DFT results

At the GGA-PBEsol level, a phosphorus atom occupying a sulfur lattice site (4-fold site) in Sc3S4 [Cmmm, No. 65] (6.25% P) shows a density of states within about 0.4 eV of the Fermi level of 0.226 states/eV per atom. According to sX-LDA, a 2D sheet of PbZnTe2 [R3m, No. 160] (2 layers) has a computed band gap of 1.22 eV.